DFT results

crystal  symmetry  case  theory  remark  lowest frequency of resonant phonon scattering, identified from phase shifts, sharp or broad [THz]
indium gallium zinc oxide  R3m, #160  Na substituting for Zn (Na_Zn), ordered model, charge -1  HSE06 (partly with r²SCAN force constants) + T-matrix  not checked against measurements; the defect's scattering is probably a little low; a charged defect's resonance can depend on the cell's size; the change in the bonds probably reaches beyond the atoms calculated; the real, disordered material conducts heat much less well  4.9
c-indium(III) oxide  -  As interstitial defect (As_i), charge +3  PBEsol (partly with r²SCAN force constants) + T-matrix  not checked against measurements; the defect's scattering is probably a little low; a charged defect's resonance can depend on the cell's size; rough, as an atom is too loosely held to be harmonic  0.83
c-silicon  -  H interstitial defect (H_i), charge -1  HSE06 (partly with r²SCAN force constants) + T-matrix  not checked against measurements; from a small supercell, whose images affect the defect strongly  3.4
4H-SiC  P63mc  Au on Si's site, 4H polytype, hexagonal (h) Si site, neutral, 3 unpaired electrons  HSE06 (partly with r²SCAN force constants) + T-matrix  not checked against measurements; leaves out scattering by the defect's spin or reorientation; from a small supercell, whose images affect the defect strongly  2.9
2H-aluminum nitride  -  Cl substituting for N (Cl_N), neutral, Cl relaxed off the site  r²SCAN + T-matrix  not checked against measurements; the change in the bonds probably reaches beyond the atoms calculated  3.4
hexagonal gallium(III) nitride  -  Si interstitial defect (Si_i), charge +4  PBEsol (partly with r²SCAN force constants) + T-matrix  not checked against measurements; the defect's scattering is probably a little low; a charged defect's resonance can depend on the cell's size  2.7
rocksalt magnesia  -  Au substituting for Mg (Au_Mg), charge +1, 2 unpaired electrons  PBEsol (partly with r²SCAN force constants) + T-matrix  not checked against measurements; the defect's scattering is probably a little low; a charged defect's resonance can depend on the cell's size; leaves out scattering by the defect's spin or reorientation  3.6
cubic gallium(III) arsenide  -  F substituting for As (F_As), neutral, F relaxed off the site, like an interstitial beside a vacancy  PBEsol (partly with r²SCAN force constants) + T-matrix  not checked against measurements  1.6
wurtzite indium(III) nitride  P6_3mc, #186  vacancy on N's site, charge +1  HSE06 (partly with r²SCAN force constants) + T-matrix  not checked against measurements; the defect's scattering is probably a little low; a charged defect's resonance can depend on the cell's size; a lower structure may have been missed; this charge state may not be the stable one  1.5
cubic diamond (carbon)  -  Ti on a lattice site (Ti_C), neutral  PBEsol (partly with r²SCAN force constants) + T-matrix  not checked against measurements; from a small supercell, whose images affect the defect strongly  7.8
zincblende indium(III) phosphide  -  Cl substituting for P (Cl_P), neutral, Cl relaxed off the site, like an interstitial beside a vacancy  HSE06 (partly with r²SCAN force constants) + T-matrix  not checked against measurements; rough, as an atom is too loosely held to be harmonic  1.1
c-boron nitride  -  Na interstitial defect (Na_i), charge +1  PBEsol (partly with r²SCAN force constants) + T-matrix  not checked against measurements; the defect's scattering is probably a little low; a charged defect's resonance can depend on the cell's size  10
zinc-blende GeSi  F-43m  V on Si's site, ordered model, charge -1, 2 unpaired electrons  r²SCAN + T-matrix  not checked against measurements; leaves out scattering by the defect's spin or reorientation; the real, disordered material conducts heat much less well  2.7
β-Ga2O3  C2/m  In on Ga's site, octahedral Ga site, neutral  PBEsol (partly with r²SCAN force constants) + T-matrix  not checked against measurements  3.0
cubic indium(III) arsenide  F-43m, #216  B substituting for As (B_As), charge -2  PBEsol (partly with r²SCAN force constants) + T-matrix  not checked against measurements; the defect's scattering is probably a little low; a charged defect's resonance can depend on the cell's size; the host's gap nearly or wholly closes in this functional  2.3
zincblende gallium(III) phosphide  F-43m, #216  Cl substituting for P (Cl_P), charge +2  HSE06 (partly with r²SCAN force constants) + T-matrix  not checked against measurements; the defect's scattering is probably a little low; a charged defect's resonance can depend on the cell's size  2.2